{"compound": "ordered Ta0.5Nb0.5N(1 0 0) slab", "space_group": "Imm2, No. 44", "system": "film thickness 5.8 Å", "method": "DFT (PBEsol)", "work function φ [eV]": 4.81}
{"compound": "WTe2 (tungsten ditelluride)", "system": "nanosheet", "method": "DFT (PBE)", "work function φ [eV]": 4.37}